Computed values

witherite (barium carbonate) | PBE0 | heat of formation: -2.38 eV per atom [expt.: formation enthalpy -1218.8 kJ/mol (witherite, 298.15 K)]
Hf2YbSrO6 (R3) | r²SCAN+rVV10 | heat of formation: -3.69 eV per atom